DFT results

- aqueous [Ba(NO3)(H2O)8]⁺, capped square antiprismatic, singlet, ligand bound by 1 O; ligand, in any protonation state: nitrate: ωB97M-V/SMD//B3LYP-D4 with no outer waters net atomic charge of barium from intrinsic atomic orbitals 1.82 e, Σq_IAO over the NO3 ligand -0.89 e, IAO charge per coordinated H2O (avg.) 0.01 e, highest IAO charge on any H atom 0.421 e